Compound, Symmetry, System, Theory, Result
HfZrBr8, #3, "sulfur at the bromine position (site 2 of 4), 1 of 32 replaced", PBE0@PBE, computed energy of the lowest unoccupied state relative to the highest occupied state 2.313 eV; total spin moment per cell 1 Bohr magnetons; highest spin magnetic moment among all atomic sites 0.402 Bohr magnetons
Ga3Al3As4P2, #1, -, GFN1-xTB (tight binding), VRH shear modulus G 32.16 GPa; Young's modulus E in the Hill approximation 82.66 GPa; highest Γ-point phonon frequency of the simulation cell 397.4 1/cm; GaAlAs2–GaAlP2 mixing energy (Cm endmembers as reference) -22.11 meV per atom; Poisson's ratio (Hill) 0.285; empirically estimated Vickers hardness 4.856 GPa
RbGdS2, #166, -, DFT (PBEsol), highest spin magnetic moment among all atomic sites 6.776 Bohr magnetons
MnSe, R-3m, "Ni substituting for Mn, 1 in 14", PBE+U, total spin moment per cell 3 Bohr magnetons; highest spin magnetic moment among all atomic sites 4.534 Bohr magnetons
RuFe2Ni, #123, -, DFT (PBE), magnetic moment per atom 1.28 Bohr magnetons per atom
Ag5HgSn2, Pm, -, PET-OMat-S (machine-learned potential), bulk modulus 63 GPa
Ge-I(001), -, "H-passivated thin film, t = 15.6 Å", PET-MAD-S 1.6 (machine-learned potential), surface energy γ relative to the bulk crystal and gas-phase H2 0.723 J/m2
α-Ca, -, -, WC, DOS within ~0.4 eV of EF 1.186 states/eV per atom
Na4CuPdF8, #2, -, DFT (PBEsol), VRH shear modulus G 16.17 GPa; Young's modulus E in the Hill approximation 42.79 GPa; highest Γ-point phonon frequency of the simulation cell 538.4 1/cm; highest spin magnetic moment among all atomic sites 0.695 Bohr magnetons; Poisson's ratio (Hill) 0.324; polycrystalline P-wave velocity 4.020 km/s
WMo2(001), #69, 13.3 Å thick, DFT (PBEsol), surface energy 3.17 J/m2
In3Al5P8, #8, "neutral indium-on-phosphorus antisite defect (site 6 of 8), 32-atom supercell, elemental reference states", PET-OMat-S (machine-learned potential), defect formation enthalpy ΔHf 3.41 eV
Li2VO2F, -, "(100)-oriented film, roughly 9 angstroms thick, using the ordered phase's crystallographic axes, outermost vanadium atoms replaced by iron", DFT-LDA, WF 4.50 eV